At the MS1 level, a Sn dopant on a Ga site in Ga2ZrSc2 (P4/mbm) (1/12 substitution) (remark: doubtful: it includes the strain energy of another functional's geometry) shows an energy of substitution of -0.2 eV. At the hybrid DFT (HSE06) level, a P dopant on a S site (3-fold site) in Chevrel-phase Mo6KS8 (1/16 substitution) shows an electronic density of states near the Fermi level (within about 0.4 eV) of 0.296 states/eV per atom. According to hybrid DFT (HSE06), SrLa3Ag2Zn2 (Cm) has an electronic density of states near the Fermi level (within about 0.4 eV) of 0.680 states/eV per atom. At the DFT (LDA) level, Bi2Li5Cs (P3m1) shows a mean atomic volume of 27 Å3/atom. At the r2SCAN+D4 level, BiAgSr2 (Fm-3m) shows a formation energy of -0.7 eV/atom. At the DFT (PBEsol) level, AlW (Fd-3m) shows a mean atomic volume of 15 Å3/atom. According to vdW-DF-cx, In9Ir2Ba (P6/mmm) has an electronic density of states near the Fermi level (within about 0.4 eV) of 0.269 states/eV per atom. According to DFT (r2SCAN), Ba3PdPt2Mn3Ga3 (Cm) has a formation energy of -0.6 eV/atom. At the r2SCAN+D4 level, the neutral Zn vacancy in ZnCdMg4O6 (C2/m) (48-atom supercell) shows a total magnetization of the cell of 2 μ_B and a largest local magnetic moment (spin contribution) of 0.178 μ_B. According to hybrid DFT (HSE06), the (11-20) surface of Ga3B2NP4 (R3m) (3.4 Å film) has an E_vac − E_CBM of 3.5 eV. According to OFR2, Ni3GeSi2 (P2_1/m) has an electronic density of states near the Fermi level (within about 0.4 eV) of 0.319 states/eV per atom. At the HSE03 level, a Nb dopant on a Ti site (3-fold site) in GaTi4C3 MAX phase (12.5% Nb doping) shows an electronic density of states near the Fermi level (within about 0.4 eV) of 0.237 states/eV per atom. According to SG4, SnCdNa2Br6 (R3) has a calculated largest Eg near the Fermi energy of 2.044 eV and a calculated energy gap between occupied and unoccupied states of 2.044 eV. At the hybrid DFT (HSE06) level, HgCdMg2Te4 (P3m1) shows a calculated minimum direct band gap of 1.319 eV and a hole eff. mass (directional harmonic avg.) of 0.260 m₀. At the DFT (r2SCAN) level, a (110) film of MgMnAu2 (about 9 Å thick, with Al for the outermost Mg) shows a net magnetization of 1.1 μ_B/atom. According to hybrid DFT (HSE06), SrCd12C13N26 (R-3) has a calculated largest Eg near the Fermi energy of 3.691 eV and a calculated energy gap between occupied and unoccupied states of 3.691 eV. At the HSE06+D3 level, Pt4SeS7 (Pm) shows a calculated band gap of 1.4 eV. At the DFT (PBEsol) level, a neutral Au-on-Ag antisite in AgAu3 (Pmm2) (Ag-rich case, periodic cell with 32 atoms) shows an E_form of 0.2 eV. At the DFT (r2SCAN) level, NiSc7Cl12 (R-3) shows a lattice parameter a of 13.26 angstrom and a length of lattice vector c of 9.093 angstrom. According to SevenNet-0 (machine-learned potential), a SnRu2Mn(110) slab (Fm-3m) (thickness t = 8.7 Å) (remark: not the ground state) has a surface energy per unit area of 1.8 J/m^2. At the BEEF-vdW level, an AgBaSF(100) slab (P4/nmm) (thickness t = 12.6 Å) shows a calculated band gap of 1.4 eV. According to hybrid DFT (HSE06), an Al2AgNi(110) slab (P4/mmm) (thickness t = 12.3 Å) has an E_vac − EF of 4.6 eV. At the rev-vdW-DF2 level, the neutral Pd vacancy in InPd3 (P6_3/mmc) (Pd-rich case, periodic cell with 24 atoms) (remark: doubtful: it includes the strain energy of another functional's geometry) shows an E_form of 1.0 eV. At the SevenNet-l3i5 (machine-learned potential) level, a neutral Ga interstitial in Al2Ga2In3As7 (P1) (28-site supercell, all Δμ = 0 relative to the elemental phases) shows an E_form of 1.8 eV.